Relaxed structures from a DFT study of an adlayer of CH3O on Al-terminated D023-ZrAl3(110)

They can include metastable forms and reference structures, such as a clean host or a free molecule. Learned potentials proposed many of the starting structures, and made any amorphous part.

A slab (Al66C6H18O6Zr18), relaxed in rev-vdW-DF2 with the first 48 atoms held:
114
Lattice="12.1265 0 0 -0.2084 12.1247 0 0 0 27.5" pbc="T T F"
Al 6.063 0 6
Al 0.993 1.01 6
Al 8.05 2.021 6
Al 2.979 3.031 6
Al 10.036 4.042 6
Al 4.966 5.052 6
Al -0.104 6.062 6
Al 6.952 7.073 6
Al 1.882 8.083 6
Al 8.938 9.094 6
Al 3.869 10.104 6
Al 10.925 11.114 6
Al 3.529 0.505 7.417
Zr 10.662 1.439 7.417
Zr 5.437 2.602 7.417
Al 0.444 3.537 7.417
Al 7.502 4.546 7.417
Zr 2.508 5.481 7.417
Zr 9.41 6.644 7.417
Al 4.416 7.579 7.417
Al 11.474 8.588 7.417
Zr 6.481 9.523 7.417
Zr 1.256 10.685 7.417
Al 8.389 11.62 7.417
Al 6.063 0 8.834
Al 0.993 1.01 8.834
Al 8.05 2.021 8.834
Al 2.979 3.031 8.834
Al 10.036 4.042 8.834
Al 4.966 5.052 8.834
Al -0.104 6.062 8.834
Al 6.952 7.073 8.834
Al 1.882 8.083 8.834
Al 8.938 9.094 8.834
Al 3.869 10.104 8.834
Al 10.925 11.114 8.834
Zr 3.451 0.581 10.25
Al 10.584 1.516 10.25
Al 5.515 2.525 10.25
Zr 0.522 3.46 10.25
Zr 7.423 4.623 10.25
Al 2.43 5.558 10.25
Al 9.488 6.567 10.25
Zr 4.495 7.502 10.25
Zr 11.396 8.665 10.25
Al 6.403 9.599 10.25
Al 1.334 10.608 10.25
Zr 8.467 11.543 10.25
Al 8.041 2.013 11.599
Al 10.029 4.048 11.614
Al -0.091 6.079 11.614
Al 1.867 8.073 11.611
Al 3.868 10.11 11.608
Al 5.853 12.122 11.586
Al 0.999 1.027 11.712
Al 2.985 3.012 11.718
Al 4.999 5.051 11.743
Al 6.933 7.077 11.72
Al 8.942 9.118 11.731
Al 10.913 11.104 11.712
Zr 2.526 5.461 13.012
Zr 1.265 10.676 13.048
Zr 10.646 1.457 13.062
Zr 5.444 2.582 13.11
Zr 9.413 6.644 13.063
Zr 6.471 9.537 13.103
Al 0.429 3.535 13.242
Al 7.494 4.537 13.235
Al 11.489 8.602 13.175
Al 3.455 0.556 13.288
Al 4.436 7.565 13.273
Al 8.466 11.562 13.29
Al 5.854 12.117 14.23
Al 8.065 2.001 14.267
Al 10.031 4.045 14.302
Al 11.983 6.066 14.34
Al 1.888 8.129 14.336
Al 3.846 10.13 14.279
Al 0.958 0.968 14.548
Al 10.965 11.154 14.55
Al 2.855 3.13 14.579
Al 7.045 6.998 14.57
Al 9.051 8.977 14.604
Al 4.806 5.132 14.655
O 4.591 3.341 15.422
O 7.313 8.724 15.417
O 0.883 7.091 15.625
O 1.916 2.052 15.828
O 5.989 6.052 15.836
O 9.997 10.071 15.819
H 4.623 1.613 16.578
C 4.992 2.648 16.628
H 0.384 3.25 16.625
H 11.496 8.849 16.641
C 6.783 9.265 16.649
H 6.088 2.634 16.697
H 7.289 4.676 16.75
H 5.702 9.066 16.693
H 6.954 10.351 16.668
H 2.175 5.921 16.783
C 1.353 6.649 16.907
C 1.23 2.625 16.962
C 6.634 5.522 17.015
C 10.672 9.504 16.966
H 1.934 3.241 17.543
H 4.555 3.161 17.502
H 0.523 6.173 17.455
H 7.245 6.311 17.477
H 1.717 7.516 17.48
H 7.294 8.787 17.502
H 0.85 1.811 17.598
H 9.951 8.921 17.56
H 11.069 10.323 17.584
H 5.867 5.197 17.733

A slab (Al66C6H18O6Zr18), relaxed in rev-vdW-DF2 with the first 48 atoms held:
114
Lattice="12.1265 0 0 -0.2084 12.1247 0 0 0 27.5" pbc="T T F"
Al 6.063 0 6
Al 0.993 1.01 6
Al 8.05 2.021 6
Al 2.979 3.031 6
Al 10.036 4.042 6
Al 4.966 5.052 6
Al -0.104 6.062 6
Al 6.952 7.073 6
Al 1.882 8.083 6
Al 8.938 9.094 6
Al 3.869 10.104 6
Al 10.925 11.114 6
Al 3.529 0.505 7.417
Zr 10.662 1.439 7.417
Zr 5.437 2.602 7.417
Al 0.444 3.537 7.417
Al 7.502 4.546 7.417
Zr 2.508 5.481 7.417
Zr 9.41 6.644 7.417
Al 4.416 7.579 7.417
Al 11.474 8.588 7.417
Zr 6.481 9.523 7.417
Zr 1.256 10.685 7.417
Al 8.389 11.62 7.417
Al 6.063 0 8.834
Al 0.993 1.01 8.834
Al 8.05 2.021 8.834
Al 2.979 3.031 8.834
Al 10.036 4.042 8.834
Al 4.966 5.052 8.834
Al -0.104 6.062 8.834
Al 6.952 7.073 8.834
Al 1.882 8.083 8.834
Al 8.938 9.094 8.834
Al 3.869 10.104 8.834
Al 10.925 11.114 8.834
Zr 3.451 0.581 10.25
Al 10.584 1.516 10.25
Al 5.515 2.525 10.25
Zr 0.522 3.46 10.25
Zr 7.423 4.623 10.25
Al 2.43 5.558 10.25
Al 9.488 6.567 10.25
Zr 4.495 7.502 10.25
Zr 11.396 8.665 10.25
Al 6.403 9.599 10.25
Al 1.334 10.608 10.25
Zr 8.467 11.543 10.25
Al 8.065 2.015 11.596
Al 10.047 4.034 11.611
Al -0.079 6.072 11.596
Al 1.873 8.058 11.596
Al 3.876 10.093 11.611
Al 5.861 12.11 11.596
Al 0.996 1.033 11.724
Al 2.973 3.018 11.715
Al 4.979 5.059 11.715
Al 6.929 7.069 11.724
Al 8.944 9.108 11.723
Al 10.91 11.108 11.723
Zr 5.467 2.572 13.047
Zr 10.658 1.438 13.105
Zr 2.502 5.487 13.055
Zr 9.405 6.627 13.06
Zr 6.482 9.527 13.105
Zr 1.273 10.69 13.06
Al 3.55 0.523 13.225
Al 7.484 4.525 13.225
Al 11.527 8.536 13.159
Al 0.532 3.454 13.312
Al 4.501 7.492 13.312
Al 8.484 11.527 13.304
Al 11.914 5.941 14.248
Al 2.002 8.194 14.248
Al 6.092 0.006 14.259
Al 8.044 1.992 14.259
Al 10.012 4.012 14.28
Al 3.898 10.128 14.28
Al 1.106 0.924 14.603
Al 3.038 3.057 14.551
Al 4.941 4.993 14.551
Al 7.041 6.961 14.603
Al 9.034 8.964 14.595
Al 11.055 11.021 14.594
O 1.272 6.697 15.227
O 11.523 0.604 15.457
O 7.331 8.677 15.457
O 2.079 1.977 15.848
O 6.005 5.971 15.847
O 10.029 10.009 15.847
H 3.591 0.717 16.589
H 7.288 4.479 16.589
C 1.645 6.329 16.576
H 11.426 8.64 16.615
H 9.9 0.92 16.725
C 10.979 1.129 16.69
H 11.139 2.216 16.719
H 1.458 5.254 16.718
H 2.718 6.531 16.717
H 5.712 9.033 16.718
C 6.797 9.211 16.689
H 6.987 10.294 16.724
C 2.777 1.366 16.956
C 6.627 5.283 16.956
C 10.679 9.37 16.97
H 1.051 6.916 17.296
H 11.489 0.647 17.541
H 2.069 0.765 17.547
H 7.218 6.001 17.545
H 7.287 8.71 17.541
H 3.2 2.159 17.591
H 5.841 4.849 17.592
H 9.923 8.853 17.58
H 11.178 10.136 17.583

A slab (Al66C8H24O8Zr18), relaxed in rev-vdW-DF2 with the first 48 atoms held:
124
Lattice="12.1265 0 0 -0.2084 12.1247 0 0 0 27.5" pbc="T T F"
Al 6.063 0 6
Al 0.993 1.01 6
Al 8.05 2.021 6
Al 2.979 3.031 6
Al 10.036 4.042 6
Al 4.966 5.052 6
Al -0.104 6.062 6
Al 6.952 7.073 6
Al 1.882 8.083 6
Al 8.938 9.094 6
Al 3.869 10.104 6
Al 10.925 11.114 6
Al 3.529 0.505 7.417
Zr 10.662 1.439 7.417
Zr 5.437 2.602 7.417
Al 0.444 3.537 7.417
Al 7.502 4.546 7.417
Zr 2.508 5.481 7.417
Zr 9.41 6.644 7.417
Al 4.416 7.579 7.417
Al 11.474 8.588 7.417
Zr 6.481 9.523 7.417
Zr 1.256 10.685 7.417
Al 8.389 11.62 7.417
Al 6.063 0 8.834
Al 0.993 1.01 8.834
Al 8.05 2.021 8.834
Al 2.979 3.031 8.834
Al 10.036 4.042 8.834
Al 4.966 5.052 8.834
Al -0.104 6.062 8.834
Al 6.952 7.073 8.834
Al 1.882 8.083 8.834
Al 8.938 9.094 8.834
Al 3.869 10.104 8.834
Al 10.925 11.114 8.834
Zr 3.451 0.581 10.25
Al 10.584 1.516 10.25
Al 5.515 2.525 10.25
Zr 0.522 3.46 10.25
Zr 7.423 4.623 10.25
Al 2.43 5.558 10.25
Al 9.488 6.567 10.25
Zr 4.495 7.502 10.25
Zr 11.396 8.665 10.25
Al 6.403 9.599 10.25
Al 1.334 10.608 10.25
Zr 8.467 11.543 10.25
Al 10.022 4.018 11.612
Al -0.095 6.066 11.622
Al 1.901 8.095 11.613
Al 5.861 12.116 11.65
Al 1 1.01 11.689
Al 8.042 2.007 11.655
Al 2.959 3.037 11.713
Al 4.963 5.075 11.718
Al 6.95 7.06 11.695
Al 8.95 9.099 11.69
Al 3.889 10.099 11.651
Al 10.92 11.107 11.69
Zr 10.674 1.423 12.998
Zr 5.417 2.618 13.011
Zr 9.425 6.649 13.049
Zr 6.504 9.511 13.002
Zr 1.247 10.684 13.001
Zr 2.509 5.476 13.113
Al 3.52 0.475 13.209
Al 7.532 4.544 13.197
Al 4.476 7.542 13.244
Al 0.485 3.464 13.315
Al 11.446 8.63 13.284
Al 8.435 11.584 13.255
Al 10.094 4.123 14.323
Al 12.009 6.07 14.285
Al 1.834 8.039 14.325
Al 6.102 0.05 14.43
Al 3.763 10.009 14.443
Al 0.948 0.953 14.546
Al 8.115 2.055 14.466
Al 6.993 7.129 14.528
Al 8.89 9.079 14.542
Al 3.1 2.926 14.594
Al 5.08 4.924 14.587
Al 10.954 11.168 14.559
O 3.339 4.683 15.407
O 4.97 10.956 15.588
O 7.129 1.012 15.748
O 9.194 3.088 15.68
O 2.019 1.961 15.822
O 6.007 6.052 15.798
O 2.84 8.917 15.751
O 9.921 10.103 15.797
H 3.345 0.53 16.609
H 5.722 2.316 16.589
H 7.512 4.823 16.605
C 2.838 5.233 16.646
H 11.233 8.668 16.591
H 10.965 2.553 16.662
H 1.749 5.084 16.694
H 3.067 6.308 16.679
H 5.438 9.258 16.72
H 1.47 10.225 16.655
C 5.582 10.349 16.75
C 9.879 2.584 16.846
H 6.661 10.562 16.755
C 2.618 1.288 16.95
C 6.515 1.614 16.904
C 6.702 5.495 16.936
C 2.194 9.435 16.925
C 10.533 9.453 16.927
H 9.538 1.561 17.07
H 1.659 8.616 17.434
H 1.825 0.796 17.536
H 6.08 0.828 17.538
H 7.275 2.16 17.481
H 3.327 4.718 17.491
H 7.13 6.318 17.53
H 9.747 8.994 17.546
H 11.076 10.201 17.525
H 3.128 2.028 17.587
H 5.987 4.934 17.56
H 2.949 9.849 17.612
H 9.667 3.247 17.7
H 5.115 10.761 17.66

A slab (Al66C8H24O8Zr18), relaxed in rev-vdW-DF2 with the first 48 atoms held:
124
Lattice="12.1265 0 0 -0.2084 12.1247 0 0 0 27.5" pbc="T T F"
Al 6.063 0 6
Al 0.993 1.01 6
Al 8.05 2.021 6
Al 2.979 3.031 6
Al 10.036 4.042 6
Al 4.966 5.052 6
Al -0.104 6.062 6
Al 6.952 7.073 6
Al 1.882 8.083 6
Al 8.938 9.094 6
Al 3.869 10.104 6
Al 10.925 11.114 6
Al 3.529 0.505 7.417
Zr 10.662 1.439 7.417
Zr 5.437 2.602 7.417
Al 0.444 3.537 7.417
Al 7.502 4.546 7.417
Zr 2.508 5.481 7.417
Zr 9.41 6.644 7.417
Al 4.416 7.579 7.417
Al 11.474 8.588 7.417
Zr 6.481 9.523 7.417
Zr 1.256 10.685 7.417
Al 8.389 11.62 7.417
Al 6.063 0 8.834
Al 0.993 1.01 8.834
Al 8.05 2.021 8.834
Al 2.979 3.031 8.834
Al 10.036 4.042 8.834
Al 4.966 5.052 8.834
Al -0.104 6.062 8.834
Al 6.952 7.073 8.834
Al 1.882 8.083 8.834
Al 8.938 9.094 8.834
Al 3.869 10.104 8.834
Al 10.925 11.114 8.834
Zr 3.451 0.581 10.25
Al 10.584 1.516 10.25
Al 5.515 2.525 10.25
Zr 0.522 3.46 10.25
Zr 7.423 4.623 10.25
Al 2.43 5.558 10.25
Al 9.488 6.567 10.25
Zr 4.495 7.502 10.25
Zr 11.396 8.665 10.25
Al 6.403 9.599 10.25
Al 1.334 10.608 10.25
Zr 8.467 11.543 10.25
Al 8.07 2.034 11.61
Al -0.095 6.057 11.633
Al 1.889 8.064 11.635
Al 3.861 10.08 11.613
Al 5.853 12.115 11.62
Al 1.003 1.019 11.693
Al 2.968 3.025 11.7
Al 10.052 4.047 11.655
Al 4.974 5.061 11.705
Al 6.927 7.072 11.723
Al 8.936 9.112 11.71
Al 10.926 11.105 11.687
Zr 10.675 1.422 12.997
Zr 5.435 2.584 13.044
Zr 9.398 6.662 13.012
Zr 1.26 10.693 13.002
Zr 2.496 5.481 13.057
Zr 6.494 9.526 13.106
Al 7.51 4.512 13.197
Al 4.472 7.521 13.237
Al 11.503 8.597 13.211
Al 3.484 0.535 13.281
Al 0.475 3.479 13.257
Al 8.467 11.576 13.322
Al 6.062 0.018 14.282
Al 7.977 1.966 14.328
Al 3.933 10.16 14.33
Al 11.888 5.954 14.372
Al 2.022 8.24 14.379
Al 3.001 3.065 14.539
Al 9.996 3.948 14.483
Al 4.925 5 14.525
Al 10.982 11.161 14.547
Al 0.944 0.979 14.557
Al 7.085 6.959 14.588
Al 9.047 8.975 14.596
O 1.276 6.718 15.27
O 7.303 8.699 15.416
O 8.968 2.879 15.714
O 1.993 2.022 15.803
O 11.054 4.939 15.781
O 5.976 6.009 15.8
O 3.067 9.096 15.756
O 9.998 10.069 15.828
H 3.441 0.709 16.573
H 7.23 4.53 16.618
C 1.743 6.263 16.566
H 2.826 6.44 16.635
H 9.774 6.379 16.607
H 11.461 8.784 16.614
H 9.582 1.109 16.653
H 1.541 5.187 16.659
H 5.673 8.952 16.687
C 6.746 9.194 16.655
H 6.882 10.284 16.701
H 1.718 10.425 16.661
C 2.659 1.408 16.921
C 9.489 2.188 16.866
C 6.545 5.332 16.943
C 10.439 5.555 16.928
C 2.534 9.729 16.93
C 10.679 9.488 16.955
H 10.489 2.574 17.118
H 1.217 6.82 17.359
H 3.336 10.293 17.434
H 1.919 0.861 17.527
H 3.126 2.191 17.538
H 9.846 4.808 17.475
H 5.73 4.896 17.54
H 7.267 8.711 17.501
H 11.149 10.29 17.546
H 11.22 5.948 17.596
H 7.094 6.061 17.56
H 9.954 8.95 17.586
H 2.15 8.964 17.624
H 8.804 2.339 17.716

A slab (Al66C8H24O8Zr18), relaxed in rev-vdW-DF2 with the first 48 atoms held:
124
Lattice="12.1265 0 0 -0.2084 12.1247 0 0 0 27.5" pbc="T T F"
Al 6.063 0 6
Al 0.993 1.01 6
Al 8.05 2.021 6
Al 2.979 3.031 6
Al 10.036 4.042 6
Al 4.966 5.052 6
Al -0.104 6.062 6
Al 6.952 7.073 6
Al 1.882 8.083 6
Al 8.938 9.094 6
Al 3.869 10.104 6
Al 10.925 11.114 6
Al 3.529 0.505 7.417
Zr 10.662 1.439 7.417
Zr 5.437 2.602 7.417
Al 0.444 3.537 7.417
Al 7.502 4.546 7.417
Zr 2.508 5.481 7.417
Zr 9.41 6.644 7.417
Al 4.416 7.579 7.417
Al 11.474 8.588 7.417
Zr 6.481 9.523 7.417
Zr 1.256 10.685 7.417
Al 8.389 11.62 7.417
Al 6.063 0 8.834
Al 0.993 1.01 8.834
Al 8.05 2.021 8.834
Al 2.979 3.031 8.834
Al 10.036 4.042 8.834
Al 4.966 5.052 8.834
Al -0.104 6.062 8.834
Al 6.952 7.073 8.834
Al 1.882 8.083 8.834
Al 8.938 9.094 8.834
Al 3.869 10.104 8.834
Al 10.925 11.114 8.834
Zr 3.451 0.581 10.25
Al 10.584 1.516 10.25
Al 5.515 2.525 10.25
Zr 0.522 3.46 10.25
Zr 7.423 4.623 10.25
Al 2.43 5.558 10.25
Al 9.488 6.567 10.25
Zr 4.495 7.502 10.25
Zr 11.396 8.665 10.25
Al 6.403 9.599 10.25
Al 1.334 10.608 10.25
Zr 8.467 11.543 10.25
Al 8.073 2.035 11.612
Al -0.096 6.056 11.649
Al 3.857 10.085 11.612
Al 5.852 12.115 11.621
Al 1.001 1.016 11.69
Al 2.974 3.019 11.69
Al 10.05 4.05 11.655
Al 4.979 5.054 11.695
Al 6.929 7.075 11.719
Al 1.887 8.062 11.651
Al 8.933 9.114 11.713
Al 10.925 11.108 11.688
Zr 10.679 1.428 12.999
Zr 5.433 2.587 13.049
Zr 2.52 5.458 13.002
Zr 9.393 6.664 13.011
Zr 1.257 10.694 13.001
Zr 6.486 9.523 13.112
Al 7.505 4.516 13.197
Al 4.454 7.519 13.244
Al 11.503 8.597 13.209
Al 3.485 0.533 13.285
Al 0.48 3.493 13.255
Al 8.463 11.58 13.315
Al 6.055 0.014 14.284
Al 7.97 1.962 14.325
Al 3.912 10.153 14.324
Al 11.973 6.022 14.431
Al 1.975 8.188 14.444
Al 2.993 3.08 14.542
Al 10 3.976 14.466
Al 4.911 5.009 14.528
Al 10.982 11.161 14.545
Al 0.939 0.981 14.558
Al 7.082 6.962 14.587
Al 9.046 8.975 14.594
O 7.296 8.705 15.41
O 1.049 6.966 15.589
O 8.988 2.881 15.684
O 11.026 4.981 15.747
O 3.05 9.132 15.749
O 1.984 2.033 15.797
O 5.97 6.014 15.798
O 9.991 10.074 15.822
H 3.437 0.742 16.594
H 7.221 4.532 16.614
H 9.697 6.365 16.588
H 11.45 8.783 16.615
H 9.564 1.12 16.662
H 2.754 6.522 16.719
H 5.669 8.957 16.685
C 6.742 9.197 16.651
H 6.88 10.287 16.7
H 1.718 10.475 16.655
C 9.511 2.205 16.846
H 1.467 5.28 16.756
C 1.665 6.362 16.75
C 2.642 1.433 16.928
C 6.536 5.333 16.94
C 10.414 5.584 16.903
C 2.523 9.767 16.924
C 10.672 9.491 16.953
H 10.527 2.567 17.067
H 3.331 10.318 17.433
H 1.901 0.881 17.528
H 3.092 2.226 17.546
H 9.881 4.816 17.481
H 5.719 4.895 17.534
H 11.192 6.034 17.537
H 7.264 8.711 17.494
H 11.142 10.295 17.541
H 7.083 6.059 17.562
H 2.126 9.004 17.611
H 9.943 8.962 17.586
H 8.848 2.403 17.704
H 1.248 6.824 17.66

A slab (Al66C8H24O8Zr18), relaxed in rev-vdW-DF2 with the first 48 atoms held:
124
Lattice="12.1265 0 0 -0.2084 12.1247 0 0 0 27.5" pbc="T T F"
Al 6.063 0 6
Al 0.993 1.01 6
Al 8.05 2.021 6
Al 2.979 3.031 6
Al 10.036 4.042 6
Al 4.966 5.052 6
Al -0.104 6.062 6
Al 6.952 7.073 6
Al 1.882 8.083 6
Al 8.938 9.094 6
Al 3.869 10.104 6
Al 10.925 11.114 6
Al 3.529 0.505 7.417
Zr 10.662 1.439 7.417
Zr 5.437 2.602 7.417
Al 0.444 3.537 7.417
Al 7.502 4.546 7.417
Zr 2.508 5.481 7.417
Zr 9.41 6.644 7.417
Al 4.416 7.579 7.417
Al 11.474 8.588 7.417
Zr 6.481 9.523 7.417
Zr 1.256 10.685 7.417
Al 8.389 11.62 7.417
Al 6.063 0 8.834
Al 0.993 1.01 8.834
Al 8.05 2.021 8.834
Al 2.979 3.031 8.834
Al 10.036 4.042 8.834
Al 4.966 5.052 8.834
Al -0.104 6.062 8.834
Al 6.952 7.073 8.834
Al 1.882 8.083 8.834
Al 8.938 9.094 8.834
Al 3.869 10.104 8.834
Al 10.925 11.114 8.834
Zr 3.451 0.581 10.25
Al 10.584 1.516 10.25
Al 5.515 2.525 10.25
Zr 0.522 3.46 10.25
Zr 7.423 4.623 10.25
Al 2.43 5.558 10.25
Al 9.488 6.567 10.25
Zr 4.495 7.502 10.25
Zr 11.396 8.665 10.25
Al 6.403 9.599 10.25
Al 1.334 10.608 10.25
Zr 8.467 11.543 10.25
Al 10.022 4.018 11.612
Al -0.095 6.066 11.621
Al 1.901 8.095 11.612
Al 5.861 12.116 11.649
Al 1 1.01 11.688
Al 8.041 2.007 11.655
Al 2.959 3.037 11.713
Al 4.963 5.075 11.719
Al 6.951 7.06 11.695
Al 8.951 9.099 11.69
Al 3.889 10.099 11.651
Al 10.92 11.107 11.69
Zr 10.674 1.423 12.998
Zr 5.416 2.618 13.011
Zr 9.425 6.648 13.049
Zr 6.505 9.511 13.002
Zr 1.247 10.684 13.001
Zr 2.508 5.476 13.112
Al 3.52 0.475 13.209
Al 7.532 4.543 13.197
Al 4.477 7.542 13.244
Al 0.485 3.464 13.315
Al 11.445 8.63 13.285
Al 8.434 11.585 13.255
Al 10.092 4.12 14.327
Al 12.008 6.069 14.284
Al 1.833 8.038 14.324
Al 6.105 0.051 14.431
Al 3.765 10.009 14.443
Al 0.947 0.953 14.544
Al 8.119 2.059 14.468
Al 6.993 7.129 14.528
Al 8.89 9.079 14.541
Al 3.099 2.926 14.594
Al 5.078 4.924 14.587
Al 10.953 11.168 14.559
O 3.339 4.681 15.409
O 4.972 10.957 15.587
O 7.128 1.018 15.747
O 9.19 3.092 15.691
O 2.84 8.919 15.748
O 2.016 1.962 15.822
O 6.005 6.053 15.797
O 9.921 10.104 15.796
H 3.335 0.53 16.619
H 5.673 2.269 16.587
H 10.956 2.461 16.627
H 7.514 4.839 16.62
H 11.236 8.673 16.593
H 1.75 5.071 16.699
C 2.838 5.226 16.65
H 3.06 6.303 16.683
H 5.439 9.263 16.724
H 1.473 10.228 16.654
C 9.881 2.579 16.848
C 5.584 10.354 16.751
H 6.664 10.565 16.754
C 6.511 1.621 16.901
C 6.692 5.501 16.943
C 2.195 9.435 16.924
C 10.531 9.455 16.927
C 2.607 1.291 16.954
H 9.476 1.593 17.121
H 7.252 2.229 17.44
H 1.659 8.617 17.433
H 1.81 0.801 17.536
H 3.332 4.712 17.494
H 7.104 6.327 17.543
H 9.746 8.993 17.545
H 11.07 10.205 17.527
H 6.14 0.832 17.571
H 3.116 2.03 17.592
H 5.977 4.932 17.557
H 2.951 9.846 17.61
H 9.75 3.284 17.685
H 5.119 10.77 17.659

A slab (Al66C12H36O12Zr18), relaxed in rev-vdW-DF2 with the first 48 atoms held:
144
Lattice="12.1265 0 0 -0.2084 12.1247 0 0 0 27.5" pbc="T T F"
Al 6.063 0 6
Al 0.993 1.01 6
Al 8.05 2.021 6
Al 2.979 3.031 6
Al 10.036 4.042 6
Al 4.966 5.052 6
Al -0.104 6.062 6
Al 6.952 7.073 6
Al 1.882 8.083 6
Al 8.938 9.094 6
Al 3.869 10.104 6
Al 10.925 11.114 6
Al 3.529 0.505 7.417
Zr 10.662 1.439 7.417
Zr 5.437 2.602 7.417
Al 0.444 3.537 7.417
Al 7.502 4.546 7.417
Zr 2.508 5.481 7.417
Zr 9.41 6.644 7.417
Al 4.416 7.579 7.417
Al 11.474 8.588 7.417
Zr 6.481 9.523 7.417
Zr 1.256 10.685 7.417
Al 8.389 11.62 7.417
Al 6.063 0 8.834
Al 0.993 1.01 8.834
Al 8.05 2.021 8.834
Al 2.979 3.031 8.834
Al 10.036 4.042 8.834
Al 4.966 5.052 8.834
Al -0.104 6.062 8.834
Al 6.952 7.073 8.834
Al 1.882 8.083 8.834
Al 8.938 9.094 8.834
Al 3.869 10.104 8.834
Al 10.925 11.114 8.834
Zr 3.451 0.581 10.25
Al 10.584 1.516 10.25
Al 5.515 2.525 10.25
Zr 0.522 3.46 10.25
Zr 7.423 4.623 10.25
Al 2.43 5.558 10.25
Al 9.488 6.567 10.25
Zr 4.495 7.502 10.25
Zr 11.396 8.665 10.25
Al 6.403 9.599 10.25
Al 1.334 10.608 10.25
Zr 8.467 11.543 10.25
Al 8.037 1.991 11.638
Al 10.016 4.048 11.63
Al 12.013 6.058 11.648
Al 3.848 10.098 11.63
Al 0.999 1.046 11.678
Al 2.988 3.033 11.678
Al 5.013 5.059 11.747
Al 6.979 7.065 11.671
Al 8.972 9.096 11.702
Al 10.917 11.117 11.662
Al 5.839 12.104 11.655
Al 1.841 8.102 11.813
Zr 10.685 1.405 12.982
Zr 5.407 2.597 13.01
Zr 6.501 9.498 12.985
Zr 1.204 10.774 13.009
Zr 2.566 5.473 13.064
Zr 9.447 6.629 13.071
Al 0.486 3.51 13.201
Al 7.509 4.537 13.202
Al 4.516 7.547 13.16
Al 8.444 11.563 13.23
Al 11.419 8.693 13.276
Al 3.431 0.611 13.369
Al 10.017 3.825 14.336
Al 3.915 10.089 14.327
Al 8.034 2.013 14.442
Al 0.083 6.27 14.378
Al 5.882 12.121 14.411
Al 6.989 7.073 14.483
Al 8.867 9.03 14.538
Al 0.881 0.985 14.719
Al 3.019 3.138 14.7
Al 10.927 11.146 14.727
O 10.659 5.421 15.159
Al 2.418 7.364 15.188
Al 4.325 5.462 15.322
O 2.791 9.168 15.552
O 4.832 11.111 15.669
O 7.096 0.939 15.752
O 8.979 3.094 15.796
O 6.03 6.082 15.816
O 1.785 2.234 15.857
O 9.824 10.049 15.863
O 0.748 7.158 16.001
O 12.057 0.048 16.14
O 4.094 3.827 16.223
H -0.03 3.17 16.289
H 2.245 11.022 16.306
H 0.968 9.772 16.353
C 10.156 5.778 16.467
H 10.109 6.872 16.543
C 2.042 9.959 16.496
H 10.29 1.656 16.575
H 9.153 5.364 16.573
O 3.455 6.606 16.586
H 5.925 9.559 16.552
H 8.39 11.423 16.554
H 5.299 1.318 16.75
C 0.984 3.079 16.71
H 7.288 4.668 16.7
C 6.368 1.571 16.818
H 6.47 2.663 16.75
H 1.423 4.088 16.759
C 5.387 10.482 16.834
C 9.584 2.431 16.92
C 9.04 10.616 16.933
C 6.705 5.563 16.971
H 10.815 5.357 17.243
H 6.095 11.164 17.324
H 7.377 6.337 17.377
C 0.522 7.255 17.411
H 8.412 9.824 17.373
H 8.804 1.958 17.535
H 10.119 3.166 17.543
H 5.029 7.651 17.484
H 2.34 9.71 17.528
H 4.576 10.242 17.539
C -0.029 12.051 17.54
C 3.94 3.542 17.617
H 11.714 7.802 17.613
H 0.932 2.645 17.721
H 3.459 2.561 17.739
C 4.042 7.232 17.729
H 9.707 11.013 17.711
H 1.211 0.242 17.773
H 6.76 1.224 17.79
H 5.976 5.302 17.75
H 0.469 6.255 17.87
H 1.347 7.796 17.891
H -0.159 11.007 17.871
H 11.61 0.562 18.117
H 4.92 3.513 18.121
H 3.313 4.309 18.103
H 3.402 8.049 18.093
H 4.153 6.498 18.544
